{"formula": "SnTe", "sg": "Pnma", "case": "sheet, 2 layers", "xc": "rVV10", "ionization energy [eV]": 4.4}
{"formula": "AlGa2B2As5", "sg": "No. 160", "case": "(11-20) slab, 3.7 Å thin film", "xc": "DFT (LDA)", "ionization energy [eV]": 5.5}